First-principles data

Within r2SCAN, an O vacancy with added S near the interface of amorphous HfO2 on amorphous SiO2 (0.3 Å into the amorphous HfO2 from interface 1) (remark: one site in one model; a lower structure may be missing; includes a wider rearrangement of the stack; an unsure charge correction; not checked against measurements) is found to have a binding energy (positive if bound) relative to a free S atom (Fermi level at the VBM of amorphous HfO2) of 2.43 eV.